Calculated properties

La5Ru2Sn (Fmmm, #69), neutral interstitial oxygen (O_i), relative to the pure elements, supercell of 32 atoms by r²SCAN (remark: doubtful: it includes the strain energy of another functional's geometry) -> defect formation enthalpy ΔHf -5.6 eV
YbCuPbSe3 (Cmcm), neutral Pb-on-Yb antisite, 36-atom cell, from the pure elements by r²SCAN -> defect formation enthalpy ΔHf 4.1 eV
YSc3Cu4 (P4/mmm, #123), neutral vacant scandium site (Va_Sc) (site 2 of 3), relative to the pure elements, supercell of 32 atoms by PET-MAD-S 1.6 (machine-learned potential) -> defect formation enthalpy ΔHf 1.9 eV
Ti3InN2 (P6_3/mmc, #194), neutral titanium antisite on the indium site (Ti_In), relative to the pure elements, supercell of 48 atoms by r2SCAN+SOC (remark: doubtful: it includes the strain energy of another functional's geometry) -> defect formation enthalpy ΔHf 0.2 eV
MgHfFe4 (F-43m, #216), neutral iron antisite on the hafnium site (Fe_Hf), relative to the pure elements, supercell of 24 atoms by optB86b-vdW (remark: doubtful: it includes the strain energy of another functional's geometry) -> defect formation enthalpy ΔHf 1.9 eV
TaSnPt2Se8 (Pm, #6), neutral native tantalum interstitial (Ta_i), relative to the pure elements, supercell of 24 atoms by TM (remark: doubtful: it includes the strain energy of another functional's geometry) -> defect formation enthalpy ΔHf 0.6 eV
CdHgZn4S6 (P3m1, #156), neutral vacant sulfur site (Va_S) (site 1 of 6), relative to the pure elements, supercell of 36 atoms by HSE (remark: doubtful: it includes the strain energy of another functional's geometry) -> defect formation enthalpy ΔHf 1.0 eV
CaCu2Sb2O4Se2 (I4/mmm, #139), neutral native selenium interstitial (Se_i), relative to the pure elements, supercell of 44 atoms by MACE-MPA-0 (machine-learned potential) (remark: doubtful: it includes the strain energy of another functional's geometry) -> defect formation enthalpy ΔHf 1.7 eV
Pb4Cd3SnSe8 (Pm, #6), neutral vacant cadmium site (Va_Cd) (site 1 of 3), relative to the pure elements, supercell of 32 atoms by GGA-PBEsol -> defect formation enthalpy ΔHf 1.2 eV
PbGeP2O8 (C2/c), neutral P-on-Ge antisite, 48-atom cell, from the pure elements by GGA-PBEsol -> defect formation enthalpy ΔHf 2.3 eV
Mg2FeTaO6 (R3, #146), neutral vacant oxygen site (Va_O) (site 1 of 2), relative to the pure elements, supercell of 40 atoms by GGA-PBEsol (remark: not the ground state) -> defect formation enthalpy ΔHf 4.8 eV
Ca3Au2Zn9 (C2/m, #12), neutral native gold interstitial (Au_i), relative to the pure elements, supercell of 28 atoms by mBEEF (remark: doubtful: it includes the strain energy of another functional's geometry) -> defect formation enthalpy ΔHf 0.6 eV